Crystal  System  Theory  Remark  Result
dimerized Si(100) (2×1) fully covered by OH/H pairs, one per dimer, with the OH groups in line along one side of the row  C atom (in CHF2; bonded to H and 2 F, and to O of the surface) of reacted CF2 (turned into CHF2 (with H from the slab, on O)), coverage 0.85 per nm²  r2SCAN ΔSCF on r2SCAN+rVV10 geometries  other products may be lower; less sure, as electrons probably drifted into a level that the hole pulls down  C 1s BE (vs. E_vac of the adsorbate-free surface, one-point calibration to experiment) 295.39 eV
single Al adatom on the Al-terminated (101) surface of D0_22-Al₃Hf  ideal cut, lowest-energy termination  RPBE + transition-state theory with r2SCAN vibrations  the same calculation in r2SCAN missed its lab check on pure metals' adatoms  log₁₀(D_∥ / cm² s⁻¹) of the defect at 300 °C, parallel to [010] -3.4; log10 of the surface mass-transport diffusivity δD (cm³/s) at 100 °C along [010], stoichiometric crystal -23.2; log10 of the surface mass-transport diffusivity δD (cm³/s) at 300 °C along [010], stoichiometric crystal -18.3; log10 of the surface mass-transport diffusivity δD (cm³/s) at 400 °C along [010], stoichiometric crystal -16.9
amorphous InGaZnO4 (cooled at 3 K/ps)  O atom (bonded to 1 In, 1 Ga and 1 Zn; 3.31 Å from the defect) at an O vacancy (charge 0; the missing O was bonded to 2 In, 1 Ga and 1 Zn; nearest metals Zn at 1.5 Å, In at 1.9 Å, Ga at 2.1 Å, In at 3.0 Å and Ga at 3.6 Å)  LAK on r2SCAN geometries  such values missed their lab check; a learned potential made the glass; includes a lasting rearrangement of the glass  nuclear quadrupole coupling constant C_Q of ¹⁷O 4.17 MHz
H-terminated 4H-SiC(0001) (one H per surface Si atom)  etch step (*C)3SiH + CF3(g) → (*C)3Si• + CHF3(g) (CF3• taking H), 0.98 nm² cell  transition-state theory on HSE06-D3(BJ)//r2SCAN+rVV10 with a CCSD(T) cluster correction  this method missed its lab check on barriers; on the hexagonally stacked one of this polytype's two terraces; semilocal DFT tends to lower or remove radicals' barriers  log10 of the elementary-step rate per free surface site in s⁻¹ from the gas at p = 1 Torr and T = 25 °C 0.3; log10 of the elementary-step rate per free surface site in s⁻¹ from the gas at p = 1 Torr and T = 250 °C 1.3; log10 of the elementary-step rate per free surface site in s⁻¹ from the gas at p = 1 Torr and T = 600 °C 2.0; decadic logarithm of the barrier-crossing rate constant in s⁻¹ from the adsorbed state at 25 °C 8.8